rhombohedral ordered Mg0.5Zn0.5O in R-3m, #166, uniaxially strained by -1% along [0001] by r²SCAN → lowest optical phonon at the zone centre (negative if imaginary) 115.9 cm⁻¹, mean electronic relative permittivity 3.753, long-wavelength refractive index (mean over directions) 1.937, birefringence (extraordinary less ordinary index) -0.037
rhombohedral BAlP2 in R3m, #160 by GGA-PBE → lowest optical phonon at the zone centre (negative if imaginary) 137.5 cm⁻¹, mean electronic relative permittivity 9.630
rhombohedral TaHfC2 in R-3m, #166 by GGA-PBEsol → lowest optical phonon at the zone centre (negative if imaginary) 128.2 cm⁻¹
orthorhombic MoWTiSi6 in Fmm2, #42 by MACE-MPA-0 (machine-learned potential) → lowest optical phonon at the zone centre (negative if imaginary) 137.1 cm⁻¹
hexagonal PdNi in P63/mmc, #194 by MACE-MPA-0 (machine-learned potential) → lowest optical phonon at the zone centre (negative if imaginary) 71.34 cm⁻¹
InSe, 2D sheet, biaxial in-plane strain ε = +2% by PBEsol+D3(BJ) → lowest optical phonon at the zone centre (negative if imaginary) 35.67 cm⁻¹
tetragonal ReWO6 in P4/mmm, #123 by PET-OMAD-S (machine-learned potential) → lowest optical phonon at the zone centre (negative if imaginary) 54.24 cm⁻¹
cubic Li2Mg in Fd-3m, #227, (001) biaxial strain, ε∥ = +2%, ε⊥ = 0 by r²SCAN → lowest optical phonon at the zone centre (negative if imaginary) 37.83 cm⁻¹